{"formula": "Mg4AuSn", "sg": "R-3m", "case": "neutral oxygen in an interstitial position (O_i), 24-atom simulation cell, with respect to the elemental phases", "xc": "LAK", "remark": "doubtful: it includes the strain energy of another functional's geometry", "defect formation energy [eV]": -3.20}
{"formula": "GaAlBN3", "sg": "Cc", "xc": "HSE06 hybrid DFT", "calculated widest gap near the Fermi level [eV]": 5.315, "calculated gap between filled and empty levels [eV]": 5.315}